Simulation summary

Crystal & Space group & Functional & Result \\
\hline
SrRhGa & P4/nmm & r2SCAN meta-GGA & NN Rh–Ga separation 2.51 Å; NN Sr–Rh separation 3.16 Å \\
Sc2HfAl9 & P4/mmm & r2SCAN meta-GGA & modulus of rigidity 76.8 GPa; elastic modulus (E) 184 GPa; Poisson ratio (ν) 0.19; crystallographic density D$_x$ 4.18 g/cm³; bulk modulus B 100 GPa; A^U 0.00 \\
Mg5Pd6Ga & Immm & r2SCAN meta-GGA & principal EFG component V$_{zz}$ at the Ga site -0.80 ×10²¹ V/m²; asymmetry parameter of the electric field gradient at Ga 0.86; magnitude of e²qQ/h at the Ga site 3.32 MHz; frequency of the uppermost Ga NQR line 1.85 MHz \\
In$_2$GeTe & I$\bar{4}$2d & r2SCAN+rVV10 & single-crystal elastic constant C11 62.6 GPa; single-crystal elastic constant C12 37.1 GPa; single-crystal elastic constant C13 35.9 GPa; single-crystal elastic constant C33 65.1 GPa; single-crystal elastic constant C44 27.5 GPa; single-crystal elastic constant C66 28.1 GPa \\
YScCr$_2$O$_8$ & F222 & r2SCAN+U & electron effective mass for density of states calculations 5.4 m₀; CB effective density of states at 300 K 3.2e+20 per cm³; separation between the lowest conduction band and the next one of the same spin 0.32 eV; exchange splitting between the conduction band minima of the two spin channels 0.61 eV; hole mass 4.2 m₀; density of states effective mass of holes 4.0 m₀ \\
La$_3$IrPt$_2$ & C2/m & r2SCAN meta-GGA & computed band-gap energy 0.00 eV \\
NaAuUS$_3$ & Cmcm & r2SCAN meta-GGA & net spin moment 0.00 μB per atom \\
Cs$_6$Au$_4$H & P4/mnc & r2SCAN meta-GGA & density of states at the Fermi level with spin-orbit coupling 0.53 per eV per atom \\